Simulation summary

We ran DFT-LDA on SrCa<sub>2</sub>Zn [P4/mmm] and found that its average DOS within approximately ±0.2 eV of the Fermi level is 0.940 states/eV per atom and its average v<sub>F</sub> is 3.324 10⁵ m/s.
We ran DFT (r2SCAN) on BaMg<sub>2</sub>O<sub>3</sub> [Immm] and found that its min. optical phonon freq. at Γ (imag. as negative) is 110.4 1/cm, its orientationally averaged electronic relative permittivity ε<sub>r</sub>,∞ is 3.541 and its static refractive index n(0) averaged over directions is 1.882.
We ran DFT (r2SCAN) on NaAuPbSe2 [P2/c] and found that its min. optical phonon freq. at Γ (imag. as negative) is 38.73 1/cm, its orientationally averaged electronic relative permittivity ε<sub>r</sub>,∞ is 7.670 and its static refractive index n(0) averaged over directions is 2.769.
We ran DFT (PBEsol) on MgCd<sub>2</sub>ZnSe<sub>4</sub> [P-42m] (remark: doubtful) and found that its orientationally averaged electronic relative permittivity ε<sub>r</sub>,∞ is 6.790, its orientation-averaged phonon thermal conductivity at 300 K is 6.135 W/mK, its phonon thermal conductivity κ<sub>ph</sub> in the plane normal to c at 300 K is 6.421 W/mK, its κ<sub>L</sub> along the c axis at 300 K is 5.564 W/mK, its directionally averaged lattice thermal conductivity at 300 K without isotope scattering is 6.278 W/mK and its static refractive index n(0) averaged over directions is 2.606.